formula & symmetry & case & experimental value & functional & result \\
\hline
Sr2CoSi2O7 & P42/mnm & - & - & r2SCAN+U & formation energy -3.01 eV/atom \\
NiCuF$_{4}$ & #14 & - & - & r2SCAN & formation energy -1.99 eV/atom \\
HgIn2SeS3 & Ima2 & - & - & r2SCAN+rVV10 & density 6.01 g/cm³; cohesive energy 3.19 eV/atom \\
Be$_{4}$MnZr & #216 & - & - & r2SCAN & largest atomic moment 2.30 μB; magnetisation 0.18 T; size of the spin polarisation at Fermi level 100 %; lead of parallel spins over the best other order 182 meV per magnetic atom \\
CeCrOsO6 & P-31c & - & - & r2SCAN & magnetisation μ0M in r2SCAN 0.00 T \\
Cs2Mo2O7 & C2/c & - & - & r2SCAN+U & calculated least direct gap 4.54 eV \\
Bi$_{2}$Mg$_{2}$LiFr & #164 & - & - & HSE06 & calculated least direct gap 0.93 eV \\
BF$_{3}$ (boron(III) fluoride) & #19 & - & - & r2SCAN+D4 & energy above competing phases -554 meV/atom \\
MoVC$_{2}$ & #194 & - & - & r2SCAN & largest atomic moment 0.77 μB; magnetisation 0.30 T; size of the spin polarisation at Fermi level 90 %; lead of parallel spins over the best other order 16.2 meV per magnetic atom \\
Y$_{2}$MnO$_{2}$I$_{4}$ & P$\bar{4}$m2 & - & - & r2SCAN+rVV10 & density 5.14 g/cm³; cohesive energy 4.90 eV/atom \\
MgLu$_{2}$Se$_{4}$ & #119 & - & - & r2SCAN+rVV10 & net magnetic moment 0.00 μB/atom \\
V$_{2}$MnBaNa$_{2}$O$_{8}$ & #147 & - & - & r2SCAN & density 4.10 g/cm³; energy above competing phases -25 meV/atom; cohesive energy 5.46 eV/atom \\
VMn$_{2}$O$_{4}$ & #12 & - & - & r2SCAN & formation energy -2.27 eV/atom \\
PtBiTe$_{5}$Br$_{3}$ & #9 & - & - & r2SCAN+D4 & formation energy -0.35 eV/atom \\
Re$_{2}$V$_{3}$F$_{15}$ & #5 & - & - & r2SCAN+U & density 4.34 g/cm³; energy above competing phases 75 meV/atom \\
SrSi$_{2}$O$_{2}$N$_{2}$ & #36 & - & SrSi2O2N2 (P1): band gap = 5.88 eV & HSE06 & calculated band gap 5.36 eV \\
CaB2O4 & Pna21 & - & - & r2SCAN & net magnetic moment 0.00 μB/atom \\
Na2Bi2Al2O7 & P-3 & - & - & r2SCAN, on the structure from r2SCAN, of the electrons alone, at long wavelengths & refractive index in r2SCAN 1.830; birefringence in r2SCAN 0.147 \\
Cs$_{3}$I$_{2}$Cl$_{3}$ & #123 & - & - & r2SCAN & formation energy -1.69 eV/atom \\
YRb$_{3}$Cl$_{6}$ & #12 & - & - & a learned potential, on a structure that the potential relaxed and DFT didn't & volume by a learned potential, on a structure that it relaxed and DFT didn't 36.28 Å³ per atom; formation energy by a learned potential, on a structure that it relaxed and DFT didn't -2.398 eV per atom; energy above rivals by a learned potential, on a structure that it relaxed and DFT didn't 89 meV per atom \\
Zn$_{3}$Cu$_{4}$ & #12 & - & - & r2SCAN & volume 12.3 Å³/atom \\
CaLiAs & #62 & - & - & r2SCAN+rVV10 & calculated band gap 1.48 eV \\
NaBeAs & P4/nmm & - & - & r2SCAN & formation energy -0.51 eV/atom \\
KReO4 & I41/a & - & - & HSE06 & calculated band gap 5.67 eV \\
Mn$_{2}$NiLiF$_{7}$ & #2 & - & - & r2SCAN+U & calculated least direct gap 3.57 eV \\
CoF$_{4}$ (cobalt(IV) fluoride) & #148 & element: Li & - & derived from the filling of voids (a learned potential's choice of filling) & capacity on filling it with Li 65 mAh/g \\
OsNiSi & #189 & - & - & r2SCAN & density 12.85 g/cm³; energy above competing phases 44 meV/atom; cohesive energy 6.16 eV/atom; states at Fermi level 0.66 per eV per atom \\
Li4FeCl6F & F-43m & - & - & r2SCAN+U & formation energy -1.87 eV/atom \\
Os$_{4}$PaB$_{4}$ & #86 & - & - & PBEsol & excess of the states just below the Fermi level over those just above -50 %; density of states on the side that has fewer 0.29 per eV per atom \\
Ru$_{2}$Si & #62 & - & density = 9.749 g/cm³ (X-ray) & r2SCAN & density 9.81 g/cm³; energy above competing phases 39 meV/atom; cohesive energy 6.15 eV/atom; states at Fermi level 0.73 per eV per atom \\
CuRe$_{2}$Nb$_{3}$Ti$_{2}$ & #123 & - & - & r2SCAN & shear modulus 83.7 GPa; Young's modulus 220 GPa \\
K2CuF4 & Cmce & - & K2CuF4 (I4/mmm): density = 3.29 g/cm³ & PBE & density 3.13 g/cm³; energy above competing phases -12 meV/atom; cohesive energy 3.70 eV/atom \\